{"compound": "wurtzite CoO(0001) with 5.7 bridging OH per nm² (a model of cobalt's native oxide) versus amorphous SiO2 with 4.1 OH per nm²", "system": "initial uptake of tricarbonyl(trimethylenemethane)ruthenium after the inhibitor acetic acid (100 Pa; a layer with a one-molecule gap in each cell wherever it stays), under 10 Pa of precursor", "method": "transition-state theory on r2SCAN+rVV10 (no better than guessing on published processes)", "remark": "this method missed its lab check on sticking probabilities; first steps on ideal surfaces, not a film's selectivity; one patch of a glass that a learned potential made; the reference surface relaxed to a lower form; the slab has a lower form; this approach missed its lab check on selectivity; uptake on oxidised Co may be too high", "log10(rate on oxidised Co / rate on SiO2) at 150 °C": -0.9}